DFT results

- W2FeOsGe2 (P-4m2), (201) surface, no spin: r²SCAN surface energy σ 2.73 J/m^2
- orthorhombic Al4MgAs4Te (Cmc21), (010) face: r²SCAN+rVV10 surface energy σ 0.65 J/m^2
- orthorhombic GaScGe (Cmcm), (151) face: r²SCAN surface energy σ 0.93 J/m^2
- triclinic V11NiO18 (P1), (101) face: r²SCAN surface energy σ 1.37 J/m^2